{"formula": "the reaction AlCl3* + CuI* → AlCl3I* + Cu* on Al/Cu-terminated η2-CuAl(001) (axes b < c < a)", "xc": "RPBE//rev-vdW-DF2", "remark": "the barrier may be too low, as DFT didn't follow the whole path", "activation energy relative to the separately adsorbed reactants [eV]": 1.69}
{"formula": "the reaction Al(N(CH3)2)3* + NiCl2* → Al(N(CH3)2)3Cl* + NiCl* on Al-terminated NiAl(100)", "xc": "rev-vdW-DF2", "remark": "this method missed its lab check; close to its periodic image, so may depend on the cell's size", "activation energy relative to the separately adsorbed reactants [eV]": 0.92}
{"formula": "reaction Ir(acac)(CO)2* + H* → Ir(CO)2* + Hacac* on Ir(100)", "case": "Hacac: acetylacetone (enol), acac: acetylacetonate", "xc": "r2SCAN+rVV10//rev-vdW-DF2", "remark": "the same calculation in rev-vdW-DF2 missed its lab check; the saddle is only one stage's, and another may be higher; DFT didn't follow the whole path", "activation energy relative to the separately adsorbed reactants [eV]": 1.05}
{"formula": "the reaction Ru(C2H5)Cp(CO)2* + H* → Ru(C2H5)(CO)2* + CpH* on Ru(10-11)", "xc": "optB88-vdW//rev-vdW-DF2", "remark": "the same calculation in rev-vdW-DF2 missed its lab check; the saddle is only one stage's, and another may be higher; DFT didn't follow the whole path", "activation energy relative to the separately adsorbed reactants [eV]": 0.89}